Simulation summary

r²SCAN run on CeGe2O6 in C2/c, #15 finished: electric field gradient V_zz at Ce = -10.3 ×10²¹ V/m², asymmetry parameter of the electric field gradient at Ce = 0.52, electric field gradient V_zz at Ge = 4.29 ×10²¹ V/m², asymmetry parameter of the electric field gradient at Ge = 0.52, abs(C_Q) for Ge = 20.3 MHz, highest Ge NQR frequency = 3.32 MHz
r²SCAN run on AgRhF6 in Fm-3m finished: electric field gradient V_zz at Ag = -1.52 ×10²¹ V/m², asymmetry parameter of the electric field gradient at Ag = 0.00, electric field gradient V_zz at Rh = -22.9 ×10²¹ V/m², asymmetry parameter of the electric field gradient at Rh = 0.00, electric field gradient V_zz at F = 19.3 ×10²¹ V/m², asymmetry parameter of the electric field gradient at F = 0.29
r²SCAN run on Ba6PtAu2O in P2_1/c, #14 finished: electric field gradient V_zz at O = 1.15 ×10²¹ V/m², asymmetry parameter of the electric field gradient at O = 0.46, abs(C_Q) for O = 0.712 MHz, highest O NQR frequency = 0.206 MHz
r²SCAN run on Zn2GeSiP4 in I-4, #82 finished: electric field gradient V_zz at P = -6.38 ×10²¹ V/m², asymmetry parameter of the electric field gradient at P = 0.93
r2SCAN+rVV10 run on CH5N5O6PbS in P-1, #2 finished: electric field gradient V_zz at Pb = -40.7 ×10²¹ V/m², asymmetry parameter of the electric field gradient at Pb = 0.36, electric field gradient V_zz at C = 2.70 ×10²¹ V/m², asymmetry parameter of the electric field gradient at C = 0.40, electric field gradient V_zz at S = 20.7 ×10²¹ V/m², asymmetry parameter of the electric field gradient at S = 0.43
r²SCAN run on ScAg2Sb in P4/mmm, #123 finished: electric field gradient V_zz at Sb = 35.9 ×10²¹ V/m², asymmetry parameter of the electric field gradient at Sb = 0.00, abs(C_Q) for Sb = 472 MHz, highest Sb NQR frequency = 142 MHz
r2SCAN+U run on BaCoP2O7 in P2_1/c, #14 finished: electric field gradient V_zz at Ba = -9.06 ×10²¹ V/m², asymmetry parameter of the electric field gradient at Ba = 0.85, abs(C_Q) for Ba = 51.7 MHz, highest Ba NQR frequency = 28.8 MHz, electric field gradient V_zz at Co = 8.45 ×10²¹ V/m², asymmetry parameter of the electric field gradient at Co = 0.89
r²SCAN run on Zr4Cu2S in C2/m, #12 finished: electric field gradient V_zz at Cu = -4.07 ×10²¹ V/m², asymmetry parameter of the electric field gradient at Cu = 0.39, abs(C_Q) for Cu = 21.6 MHz, highest Cu NQR frequency = 11.1 MHz, electric field gradient V_zz at S = -0.75 ×10²¹ V/m², asymmetry parameter of the electric field gradient at S = 0.85